[r²SCAN+rVV10] α-cristobalite SiO2(101) slab bearing 4.9 single silanols (≡Si-OH) per square nanometer of surface, band of the rock of CH3 bonded to C (mixed with the wag of CH2 bonded to C and Zn; C-C stretch of CH3 bonded to C; the lower in wavenumber of 2 such; one mode per cell) at the reacting site after the step O-SiMe3* + ZnEt2 → O-ZnEt* + SiMe3Et (earlier: SiMe3(NMe2) binds at O-H and loses NMe2 as HNMe2), 1.6 nm² cell (remark: such values missed their lab check in r2SCAN+rVV10; the product may have lower forms): harmonic wavenumber = 970 cm-1, harmonic wavenumber with D in place of H = 717 cm-1
[r²SCAN+rVV10] clean Si(001)-2×1, band of the scissor of GeH2 bonded to two Ge (mixed with the scissor of GeH2 bonded to Ge; one mode per cell) at the reacting site after the step Ge2H6(g) → Ge2H5* + H* (at the two atoms of one dimer (bare Ge and bare Ge)), 2.4 nm² cell (remark: the product may have lower forms): harmonic wavenumber = 846 cm-1, harmonic wavenumber with D in place of H = 603 cm-1
[DFT-PBEsol] hydroxylated monoclinic HfO2(-111) with terminal and bridging OH densities of 2.3 and 2.3 nm⁻² respectively, band of the bend of OH bonded to two Hf (the higher in wavenumber of 2 such; one mode per cell) at the reacting site before the step O-H* + AlEt3 → O-AlEt2* + C2H6, 1.3 nm² cell (remark: such values missed their lab check in r2SCAN+rVV10): harmonic wavenumber = 1146 cm-1
[rev-vdW-DF2] NH2/H-terminated AlN(10-10) (one NH2 on each surface Al, one H on each surface N), band of the symmetric Si-C stretch of CH3 bonded to Si (mixed with the Al-N stretch of NH bonded to Al and Si; Si-N stretch of NH bonded to Al and Si; the lower in wavenumber of 2 such; one mode per cell) at the reacting site after the step N-H* + SiMe3(NMe2) → N-SiMe3* + HNMe2, 0.9 nm² cell (remark: the product may have lower forms; less sure, as it couples to atoms that were held): harmonic wavenumber = 537 cm-1
[DFT-PBEsol] a-InGaZnO4 surface at a coverage of 6.9 OH/nm², band of the antisymmetric C-H stretch of CH3 bonded to Al (2 modes per cell) at the reacting site after the step O-H* + O-AlMe2* → (O)2AlMe* + CH4 (earlier: AlMe3 monomer binds at O-H and loses Me as CH4), 1.2 nm² cell (remark: such values missed their lab check in r2SCAN+rVV10; one small patch, and a learned potential made the glass; another conformer than in r2SCAN+rVV10; the product may have lower forms): harmonic wavenumber (intensity-weighted mean) = 3033 cm-1
[rev-vdW-DF2] bare beta-Si3N4 (0001), band of the C-H stretch of CH3 bonded to two Si (the 3rd highest in wavenumber of 3 such; one mode per cell) at the reacting site after the step SiMe3(NMe2) → SiMe3* + NMe2*, 1.5 nm² cell (remark: such values missed their lab check in r2SCAN+rVV10; the product may have lower forms): harmonic wavenumber = 2474 cm-1
[DFT-r2SCAN] zinc-blende GaP, oxygen–nitrogen complex (O_{P}–N_{P}), charge +1, Cs symmetry, local vibrational mode: the highest of 6, mainly a stretch of Ga-N: harmonic wavenumber = 553 cm-1, harmonic wavenumber (64-site cell, one k-point) = 548 cm-1, harmonic wavenumber (¹⁵N in place of ¹⁴N at the defect's N) = 536 cm-1
[DFT-PBEsol] adsorbate-free Ru(0001), band of the skeletal bend at N bonded to two C and two Ru (mixed with the rock of CH3 bonded to N; skeletal bend at N bonded to two C, Ru and Ti; the higher in wavenumber of 2 such; 2 modes per cell) at the reacting site after the step Ti(NMe2)4 → Ti(NMe2)3* + NMe2*, 1.0 nm² cell (remark: such values missed their lab check in r2SCAN+rVV10; the product may have lower forms): harmonic wavenumber (intensity-weighted mean) = 505 cm-1